Simulation summary

Cd-substituted wurtzite ZnS (41.7% cation-site substitution), fully relaxed, single Zn<sub>28</sub>Cd<sub>20</sub>S<sub>48</sub> SQS, single domain
functional: r²SCAN+rVV10
remark: not checked against measurements
piezoelectric modulus e<sub>33</sub>: 0.35 C/m2
piezoelectric modulus e<sub>31</sub>: -0.22 C/m2
piezoelectric modulus e<sub>15</sub>: -0.18 C/m2
effective piezoelectric stress coefficient e<sub>31</sub>,f of a clamped film: -0.36 C/m2

polar o-HfO<sub>2</sub> co-doped on the cation sublattice with Sr (6.25%) and W (6.25%), zero external stress, one Hf<sub>28</sub>Sr<sub>2</sub>W<sub>2</sub>O<sub>64</sub> SQS supercell, one domain, index 1 for the long axis and 3 for the polar axis, pointing along P relative to fluorite
functional: HSE
remark: not checked against measurements
piezoelectric modulus e<sub>33</sub>: -1.65 C/m2
piezoelectric modulus e<sub>31</sub>: -2.95 C/m2
piezoelectric modulus e<sub>32</sub>: -1.73 C/m2
piezoelectric modulus e<sub>15</sub>: -0.42 C/m2
piezoelectric modulus e<sub>24</sub>: 0.49 C/m2

polar orthorhombic (Pca21) ZrO2 with Tb on 12.5% of the cation sites and compensating vacancies on 3.12% of the O sites, stress-free, one quasi-random Zr28Tb4O62 cell, single domain, axis 1 the long one and 3 along the polarization as counted from fluorite
functional: LDA
remark: not checked against measurements; a more distorted form of the stress-free polar phase is lower
piezoelectric modulus e<sub>33</sub>: -1.02 C/m2
piezoelectric modulus e<sub>31</sub>: 1.74 C/m2
piezoelectric modulus e<sub>32</sub>: -1.02 C/m2
piezoelectric modulus e<sub>15</sub>: 0.18 C/m2
piezoelectric modulus e<sub>24</sub>: 0.97 C/m2

Cd-substituted wurtzite ZnO (8.33% cation-site substitution), (0001)-oriented film at +1% biaxial strain, single Zn<sub>44</sub>Cd<sub>4</sub>O<sub>48</sub> special quasirandom structure, monodomain
functional: LDA
remark: not checked against measurements
piezoelectric modulus e<sub>33</sub>: 1.49 C/m2
piezoelectric modulus e<sub>31</sub>: -0.61 C/m2
piezoelectric modulus e<sub>15</sub>: -0.50 C/m2
effective piezoelectric stress coefficient e<sub>31</sub>,f of a clamped film: -1.46 C/m2

polar orthorhombic (Pca21) ZrO2 with Y on 6.25% of the cation sites and W on 3.12% of the cation sites, stress-free, one quasi-random Zr29Y2WO64 cell, single domain, axis 1 the long one and 3 along the polarization as counted from fluorite
functional: r²SCAN
remark: not checked against measurements
piezoelectric modulus e<sub>33</sub>: -1.66 C/m2
piezoelectric modulus e<sub>31</sub>: -2.34 C/m2
piezoelectric modulus e<sub>32</sub>: -2.03 C/m2
piezoelectric modulus e<sub>15</sub>: -0.34 C/m2
piezoelectric modulus e<sub>24</sub>: 0.71 C/m2

phosphorus-substituted GaN in the wurtzite structure at an anion-site concentration of 2.08%, σ = 0, Ga<sub>48</sub>PN<sub>47</sub> supercell, monodomain
functional: HSE
remark: not checked against measurements
piezoelectric modulus e<sub>33</sub>: 0.73 C/m2
piezoelectric modulus e<sub>31</sub>: -0.40 C/m2
piezoelectric modulus e<sub>15</sub>: -0.28 C/m2
effective piezoelectric stress coefficient e<sub>31</sub>,f of a clamped film: -0.57 C/m2

polar o-ZrO<sub>2</sub> co-doped on the cation sublattice with Y (6.25%) and V (6.25%), zero external stress, one Zr<sub>28</sub>Y<sub>2</sub>V<sub>2</sub>O<sub>64</sub> SQS supercell, one domain, index 1 for the long axis and 3 for the polar axis, pointing along P relative to fluorite
functional: r²SCAN+rVV10
remark: not checked against measurements; functionals disagree widely
piezoelectric modulus e<sub>33</sub>: -2.98 C/m2

Hf<sub>0.25</sub>Zr<sub>0.75</sub>O<sub>2</sub>:Mg (Pca2₁, 6.25% cation-site substitution, 3.12% of O sites vacant for charge balance), zero external stress, one Zr<sub>23</sub>Hf<sub>7</sub>Mg<sub>2</sub>O<sub>62</sub> SQS supercell, one domain, index 1 for the long axis and 3 for the polar axis, pointing along P relative to fluorite
functional: r²SCAN+rVV10
remark: not checked against measurements
piezoelectric modulus e<sub>33</sub>: -0.77 C/m2
piezoelectric modulus e<sub>31</sub>: -0.55 C/m2
piezoelectric modulus e<sub>32</sub>: -1.20 C/m2
piezoelectric modulus e<sub>15</sub>: 0.01 C/m2
piezoelectric modulus e<sub>24</sub>: 0.73 C/m2

Hf<sub>0.25</sub>Zr<sub>0.75</sub>O<sub>2</sub>:Ba (Pca2₁, 3.12% cation-site substitution, 1.56% of O sites vacant for charge balance), zero external stress, one Zr<sub>24</sub>Hf<sub>7</sub>BaO<sub>63</sub> SQS supercell, one domain, index 1 for the long axis and 3 for the polar axis, pointing along P relative to fluorite
functional: HSE
remark: not checked against measurements
piezoelectric modulus e<sub>33</sub>: -1.34 C/m2
piezoelectric modulus e<sub>31</sub>: -1.99 C/m2
piezoelectric modulus e<sub>32</sub>: -1.84 C/m2
piezoelectric modulus e<sub>15</sub>: -0.36 C/m2
piezoelectric modulus e<sub>24</sub>: 0.52 C/m2

polar orthorhombic (Pca21) Hf0.5Zr0.5O2 with Sc on 12.5% of the cation sites and Mo on 6.25% of the cation sites, stress-free, one quasi-random Hf13Zr13Sc4Mo2O64 cell, single domain, axis 1 the long one and 3 along the polarization as counted from fluorite
functional: LDA
remark: not checked against measurements
piezoelectric modulus e<sub>33</sub>: -1.83 C/m2
piezoelectric modulus e<sub>31</sub>: -1.82 C/m2
piezoelectric modulus e<sub>32</sub>: -1.77 C/m2
piezoelectric modulus e<sub>15</sub>: -0.33 C/m2
piezoelectric modulus e<sub>24</sub>: 0.74 C/m2

polar o-Hf<sub>0.5</sub>Zr<sub>0.5</sub>O<sub>2</sub> co-doped on the cation sublattice with Sr (6.25%) and Nb (12.5%), zero external stress, one Hf<sub>13</sub>Zr<sub>13</sub>Nb<sub>4</sub>Sr<sub>2</sub>O<sub>64</sub> SQS supercell, one domain, index 1 for the long axis and 3 for the polar axis, pointing along P relative to fluorite
functional: LDA
remark: not checked against measurements
piezoelectric modulus e<sub>33</sub>: -1.27 C/m2
piezoelectric modulus e<sub>31</sub>: -1.42 C/m2
piezoelectric modulus e<sub>32</sub>: -1.88 C/m2
piezoelectric modulus e<sub>15</sub>: -0.04 C/m2
piezoelectric modulus e<sub>24</sub>: 1.04 C/m2

polar orthorhombic (Pca21) HfO2 with Y on 6.25% of the cation sites and H on 3.12% of the anion sites, stress-free, one quasi-random Hf30Y2O62H2 cell, single domain, axis 1 the long one and 3 along the polarization as counted from fluorite
functional: GGA-PBEsol
remark: not checked against measurements
piezoelectric modulus e<sub>33</sub>: -1.28 C/m2
piezoelectric modulus e<sub>31</sub>: -1.39 C/m2
piezoelectric modulus e<sub>32</sub>: -1.35 C/m2
piezoelectric modulus e<sub>15</sub>: -0.19 C/m2
piezoelectric modulus e<sub>24</sub>: 0.63 C/m2

wurtzite-type GaN with magnesium substituted on 12.5% and tungsten on 4.17% of the cation sites, fully relaxed, single Ga<sub>40</sub>Mg<sub>6</sub>W<sub>2</sub>N<sub>48</sub> SQS, single domain
functional: LDA
remark: not checked against measurements
piezoelectric modulus e<sub>33</sub>: 1.03 C/m2
piezoelectric modulus e<sub>31</sub>: -0.46 C/m2
piezoelectric modulus e<sub>15</sub>: -0.28 C/m2
effective piezoelectric stress coefficient e<sub>31</sub>,f of a clamped film: -0.78 C/m2

polar o-ZrO<sub>2</sub> co-doped on the cation sublattice with Si (3.12%) and Sn (3.12%), zero external stress, one Zr<sub>30</sub>SiSnO<sub>64</sub> SQS supercell, one domain, index 1 for the long axis and 3 for the polar axis, pointing along P relative to fluorite
functional: HSE
remark: not checked against measurements
piezoelectric modulus e<sub>33</sub>: -1.85 C/m2
piezoelectric modulus e<sub>31</sub>: -2.63 C/m2
piezoelectric modulus e<sub>32</sub>: -2.00 C/m2
piezoelectric modulus e<sub>15</sub>: -0.48 C/m2
piezoelectric modulus e<sub>24</sub>: 0.73 C/m2

wurtzite-type ZnO with sodium substituted on 8.33% and boron on 8.33% of the cation sites, fully relaxed, single Zn<sub>40</sub>Na<sub>4</sub>B<sub>4</sub>O<sub>48</sub> SQS, single domain
functional: GGA-PBEsol
remark: not checked against measurements
piezoelectric modulus e<sub>33</sub>: 1.34 C/m2
piezoelectric modulus e<sub>31</sub>: -0.45 C/m2
piezoelectric modulus e<sub>15</sub>: -0.44 C/m2
effective piezoelectric stress coefficient e<sub>31</sub>,f of a clamped film: -1.12 C/m2

wurtzite GaN with Be on 4.17% of the cation sites and Hf on 4.17% of the cation sites, stress-free, one quasi-random Ga44Be2Hf2N48 cell, single domain
functional: LDA
remark: not checked against measurements
piezoelectric modulus e<sub>33</sub>: 0.87 C/m2
piezoelectric modulus e<sub>31</sub>: -0.45 C/m2
piezoelectric modulus e<sub>15</sub>: -0.30 C/m2
effective piezoelectric stress coefficient e<sub>31</sub>,f of a clamped film: -0.69 C/m2

polar o-HfO<sub>2</sub> co-doped on the cation sublattice with Mg (6.25%) and W (6.25%), zero external stress, one Hf<sub>28</sub>Mg<sub>2</sub>W<sub>2</sub>O<sub>64</sub> SQS supercell, one domain, index 1 for the long axis and 3 for the polar axis, pointing along P relative to fluorite
functional: r²SCAN
remark: not checked against measurements
piezoelectric modulus e<sub>33</sub>: -1.43 C/m2
piezoelectric modulus e<sub>31</sub>: -2.50 C/m2
piezoelectric modulus e<sub>32</sub>: -1.55 C/m2
piezoelectric modulus e<sub>15</sub>: -0.41 C/m2
piezoelectric modulus e<sub>24</sub>: 0.61 C/m2

wurtzite-type Al<sub>0.67</sub>Sc<sub>0.33</sub>N with magnesium substituted on 2.08% and silicon on 2.08% of the cation sites, fully relaxed, single Al<sub>30</sub>Sc<sub>16</sub>SiMgN<sub>48</sub> SQS, single domain
functional: GGA-PBEsol
remark: not checked against measurements
piezoelectric modulus e<sub>33</sub>: 2.67 C/m2
piezoelectric modulus e<sub>31</sub>: -0.75 C/m2
piezoelectric modulus e<sub>15</sub>: -0.25 C/m2
effective piezoelectric stress coefficient e<sub>31</sub>,f of a clamped film: -2.65 C/m2

polar orthorhombic (Pca21) Hf0.5Zr0.5O2 with Ba on 3.12% of the cation sites and W on 3.12% of the cation sites, stress-free, one quasi-random Hf15Zr15BaWO64 cell, single domain, axis 1 the long one and 3 along the polarization as counted from fluorite
functional: LDA
remark: not checked against measurements
piezoelectric modulus e<sub>33</sub>: -1.87 C/m2
piezoelectric modulus e<sub>31</sub>: -1.81 C/m2
piezoelectric modulus e<sub>32</sub>: -1.57 C/m2
piezoelectric modulus e<sub>15</sub>: -0.21 C/m2
piezoelectric modulus e<sub>24</sub>: 0.80 C/m2

ZrO<sub>2</sub>:Ca (Pca2₁, 6.25% cation-site substitution, 3.12% of O sites vacant for charge balance), (001) film, 0% biaxial strain, Zr<sub>30</sub>Ca<sub>2</sub>O<sub>62</sub> SQS cell, single domain, axis 1 = long axis, axis 3 ∥ P (fluorite reference)
functional: r²SCAN
remark: not checked against measurements; the polar phase is strongly distorted
piezoelectric modulus e<sub>33</sub>: 0.16 C/m2
piezoelectric modulus e<sub>31</sub>: 0.40 C/m2
piezoelectric modulus e<sub>32</sub>: -1.10 C/m2
piezoelectric modulus e<sub>15</sub>: 0.11 C/m2
piezoelectric modulus e<sub>24</sub>: 0.80 C/m2

polar orthorhombic (Pca21) ZrO<sub>2</sub> with Al on 6.25% of the cation sites and H on 3.12% of the anion sites, zero external stress, one Zr<sub>30</sub>Al<sub>2</sub>O<sub>62</sub>H<sub>2</sub> SQS supercell, one domain, index 1 for the long axis and 3 for the polar axis, pointing along P relative to fluorite
functional: LDA
remark: not checked against measurements
piezoelectric modulus e<sub>33</sub>: -2.20 C/m2
piezoelectric modulus e<sub>31</sub>: -1.44 C/m2
piezoelectric modulus e<sub>32</sub>: -1.94 C/m2
piezoelectric modulus e<sub>15</sub>: -0.21 C/m2
piezoelectric modulus e<sub>24</sub>: 0.82 C/m2

polar orthorhombic (Pca21) Hf0.25Zr0.75O2 with Sr on 6.25% of the cation sites and compensating vacancies on 3.12% of the O sites, stress-free, one quasi-random Zr23Hf7Sr2O62 cell, single domain, axis 1 the long one and 3 along the polarization as counted from fluorite
functional: r²SCAN+rVV10
remark: not checked against measurements
piezoelectric modulus e<sub>33</sub>: -1.55 C/m2
piezoelectric modulus e<sub>31</sub>: -1.25 C/m2
piezoelectric modulus e<sub>32</sub>: -1.98 C/m2
piezoelectric modulus e<sub>15</sub>: -0.29 C/m2
piezoelectric modulus e<sub>24</sub>: 0.54 C/m2

Mg-doped polar orthorhombic (Pca2_1) ZrO<sub>2</sub> with Mg on 3.12% of cation sites, compensating vacancies on 1.56% and uncompensated vacancies on 3.12% of the O sites, zero external stress, one Zr<sub>31</sub>MgO<sub>61</sub> SQS supercell, one domain, index 1 for the long axis and 3 for the polar axis, pointing along P relative to fluorite
functional: HSE
remark: not checked against measurements; functionals disagree widely
piezoelectric modulus e<sub>33</sub>: -1.08 C/m2

polar o-ZrO<sub>2</sub> co-doped on the cation sublattice with Y (6.25%) and Mo (3.12%), zero external stress, one Zr<sub>29</sub>Y<sub>2</sub>MoO<sub>64</sub> SQS supercell, one domain, index 1 for the long axis and 3 for the polar axis, pointing along P relative to fluorite
functional: HSE
remark: not checked against measurements
piezoelectric modulus e<sub>33</sub>: -1.59 C/m2
piezoelectric modulus e<sub>31</sub>: -2.48 C/m2
piezoelectric modulus e<sub>32</sub>: -2.04 C/m2
piezoelectric modulus e<sub>15</sub>: -0.44 C/m2
piezoelectric modulus e<sub>24</sub>: 0.53 C/m2

polar orthorhombic (Pca21) ZrO<sub>2</sub> with Sn on 6.25% of the cation sites, (111) film, -2% biaxial strain, Zr<sub>30</sub>Sn<sub>2</sub>O<sub>64</sub> SQS cell, single domain, axis 1 = long axis, axis 3 ∥ P (fluorite reference)
functional: r²SCAN
remark: not checked against measurements
piezoelectric modulus e<sub>33</sub>: -2.12 C/m2
piezoelectric modulus e<sub>31</sub>: -1.84 C/m2
piezoelectric modulus e<sub>32</sub>: -2.11 C/m2
piezoelectric modulus e<sub>15</sub>: -0.25 C/m2
piezoelectric modulus e<sub>24</sub>: 0.69 C/m2

polar orthorhombic Hf<sub>0.5</sub>Zr<sub>0.5</sub>O<sub>2</sub> (No. 29) with 3.12% of the anions replaced by N and 1.56% of the O sites vacant to balance charge, (111) film, 0% biaxial strain, Hf<sub>16</sub>Zr<sub>16</sub>O<sub>61</sub>N<sub>2</sub> SQS cell, single domain, axis 1 = long axis, axis 3 ∥ P (fluorite reference)
functional: r²SCAN
remark: not checked against measurements
piezoelectric modulus e<sub>33</sub>: -1.04 C/m2
piezoelectric modulus e<sub>31</sub>: -1.62 C/m2
piezoelectric modulus e<sub>32</sub>: -1.46 C/m2
piezoelectric modulus e<sub>15</sub>: -0.24 C/m2
piezoelectric modulus e<sub>24</sub>: 0.64 C/m2

polar orthorhombic (Pca21) ZrO2 with Zn on 6.25% of the cation sites and Mo on 6.25% of the cation sites, stress-free, one quasi-random Zr28Zn2Mo2O64 cell, single domain, axis 1 the long one and 3 along the polarization as counted from fluorite
functional: HSE
remark: not checked against measurements
piezoelectric modulus e<sub>33</sub>: -1.93 C/m2
piezoelectric modulus e<sub>31</sub>: -3.18 C/m2
piezoelectric modulus e<sub>32</sub>: -2.46 C/m2
piezoelectric modulus e<sub>15</sub>: -0.43 C/m2
piezoelectric modulus e<sub>24</sub>: 0.61 C/m2